First-principles data

| Crystal | Space group | System | Functional | Electronic DOS in a window of about ±0.4 eV centered on the Fermi energy [states/eV per atom] |
|---|---|---|---|---|
| Al2NiTi | P3m1 | - | r²SCAN | 0.621 |
| AlMo2Nb2C3 | P6_3/mmc | Al-site Cd, 25% Cd-doped | r²SCAN | 0.417 |